Simulation summary

Crystal	Space group	Case	Functional	Result
Au2NiIn	Pmmm	-	PBE	shear sound speed (polycrystalline) 1.597 km s⁻¹; Debye characteristic temperature from elastic data 209.4 K
Ge2 S1 Te1	Cm	uniaxial [100] strain of +1.2%	PBEsol	energy relative to the unstrained structure 0.420 meV per atom; uniaxial stress σ (positive in tension) 0.552 GPa